Simulation summary

Compound & Space group & System & Method & Remark & Result \\
\hline
(110)-oriented Mg$_{2}$NbIr surface & F-43m & 18.0-Å-thick slab & N12 & - & E$_{vac}$ − E$_{F}$ 3.6 eV \\
Nb$_{5}$Se$_{4}$ & I4/m & substitutional Pt on the Nb site (12-fold site), x_Pt = 20% & GFN1-xTB (tight binding) & doubtful: it relaxed to a cell whose proportions differ from the given one's by over 8% & D(E) averaged from about 0.4 eV below to about 0.4 eV above E$_{F}$ 1.335 states/eV per atom \\